Simulation summary

2H-BaNiO3 (P63/mmc), Sc substituting for Ni, 1 in 6 by DFT-r2SCAN → lattice parameter a 5.682 angstrom, unit-cell parameter c 4.878 angstrom, avg. dopant–NN distance (6 neighbors) 2.082 angstrom, relative change in volume per atom 3.241 %
Cd4ZnS3Se2 (Cm, no. 8), (010)-oriented surface, 8.2-Å-thick slab by DFT-PBEsol → surface energy γ 0.37 J/m2
AgSbS2 (P-1, no. 2), neutral V(Sb), 32-atom supercell by DFT-PBEsol → mean outward NN displacement Δr around the defect 0.475 angstrom, largest atomic shift in the host crystal 0.976 angstrom
Mg3Zn3SeO5 (R32, no. 155) by PBEsol+D3 → mean atomic volume 12.9 Å³/atom
RhZn2Ga (P63/mmc), (0001) surface, 7.9 Å film by DFT-HSE06 (remark: doubtful) → electronic density of states near the Fermi level (within about 0.2 eV) 0.377 states/eV per atom
Cu8SnGe (P422) by PET-OMAD-S (machine-learned potential) → mean atomic volume 13.9 Å³/atom
Ca2CuO3 (Immm, no. 71), Y(Ca), 1 in every 10 substituted by DFT-r2SCAN → lattice parameter a 3.235 angstrom, unit cell dimension b 3.789 angstrom, unit-cell parameter c 12.18 angstrom, avg. dopant–NN distance (7 neighbors) 2.372 angstrom, relative change in volume per atom 0.389 %
Ba2Zn7Al (P-4m2, no. 115) by HSEsol → electronic density of states near the Fermi level (within about 0.4 eV) 0.534 states/eV per atom
MoW4Al (C2/m, no. 12) by EAM (force field) → transverse elastic wave velocity in the polycrystal 2.753 km s⁻¹, θD^el 361.5 K
HfZr3Co4Zn4 (Cm, no. 8) by DFT-r2SCAN → mean Zr–neighbor distance (15 nearest neighbors) 2.971 angstrom, mean Hf–neighbor distance (15 nearest neighbors) 2.966 angstrom
Nb2Cr3Al (R-3m), neutral Nb vacancy, 24-atom cell by DFT-r2SCAN → electronic density of states near the Fermi level (within about 0.4 eV) 0.755 states/eV per atom
MoSSe (R3m, no. 160), atomically thin sheet, 1 monolayer by HSE06+D3 → energy of cleavage 0.34 J/m2
In6Ga (C2/m, no. 12) by DFT-PBEsol → electronic density of states near the Fermi level (within about 0.4 eV) 0.464 states/eV per atom
Mg2Cd3Te5 (Imm2, no. 44), (100)-oriented surface, 6.9-Å-thick slab by DFT-r2SCAN → CBM depth below vacuum 3.37 eV
PdAgS4 (P2/c, no. 13), (010)-oriented surface, 7.7-Å-thick slab by N12 (remark: doubtful: it includes the strain energy of another functional's geometry) → surface energy γ 0.08 J/m2
HfV2SnS8 (Pm, no. 6), atomically thin sheet, 1 monolayer by HSE06+D3(BJ) → maximum site-projected spin moment 1.126 μB
BaZnP2O7 (P-1, no. 2), Lu(Ba), 1 in every 4 substituted by DFT-HSE06 (remark: doubtful: the cell isn't fully relaxed) → ΔE_sub 2.64 eV
VW2Cr3 (P4/mmm, no. 123) by DFT-PBEsol → C33 510.3 GPa, C44 87.53 GPa, Poisson's ratio (Hill) 0.314, speed of sound (longitudinal, polycrystalline) 5.973 km s⁻¹, transverse elastic wave velocity in the polycrystal 3.110 km s⁻¹, θD^el 440.9 K
TaMo3S4Se4 (Pm, no. 6) by r2SCAN+SOC → theoretical E_gap 0.00 eV
t-LaVO4, Pd(V), 1 in every 6 substituted by optB88-vdW → total spin moment per cell 1 μB, maximum site-projected spin moment 0.379 μB
CrIr (P-6m2), (11-20) surface, 9.3 Å film by DFT-HSE06 (remark: doubtful: it includes the strain energy of another functional's geometry) → surface energy γ 3.02 J/m2
La3Ni (Pnma, no. 62), (100)-oriented surface, 7.0-Å-thick slab by PET-OMat-S (machine-learned potential) → surface energy γ 0.79 J/m2
RaCa2Sb2 (P-3m1), Te substituting for Sb, 1 in 12 by DFT-HSE06 → theoretical width of the largest electronic gap close to EF 1.812 eV, theoretical HOMO-LUMO gap 0.000 eV
NiBiTe (Pmn2_1, no. 31), Cu(Ni), 1 in every 8 substituted by DFT-HSE06 → ΔE_sub 0.48 eV
FePd2Cu (I4/mmm, no. 139), (100)-oriented surface, 3.9-Å-thick slab by DFT-r2SCAN → surface energy γ 1.84 J/m2
CuCoGaO4 (Imma, no. 74), Rh(Co), 1 in every 4 substituted by DFT (LDA) (remark: not the ground state; doubtful) → electronic density of states near the Fermi level (within about 0.4 eV) 0.708 states/eV per atom, near-EF spin polarization -18.37 %, total spin moment per cell 9.299 μB, maximum site-projected spin moment 2.636 μB
Cr3CoTe4Br4 (P1) by HISS → magnetic moment 0.75 μB/atom
Ta2Mo3S10 (Cm, no. 8), atomically thin sheet, 2-layer-thick film by rev-vdW-DF2 → workfunction 6.00 eV
CdZn4S2Se3 (Imm2), F substituting for S (next to 4 Zn), 1 in 6 by PBE0 → theoretical width of the largest electronic gap close to EF 1.016 eV, theoretical HOMO-LUMO gap 0.993 eV, total spin moment per cell 1 μB, maximum site-projected spin moment 0.103 μB
Fe2CoNi3 (Cmmm, no. 65), (010)-oriented surface, 20.9-Å-thick slab by DFT-PBEsol → theoretical E_gap 0.00 eV
PtAu2 (P-3m1) by PET-OMat-S (machine-learned potential) → mean atomic volume 17.0 Å³/atom
W3Au (Pm-3n, no. 223) by optB86b-vdW → electronic density of states near the Fermi level (within about 0.4 eV) 0.699 states/eV per atom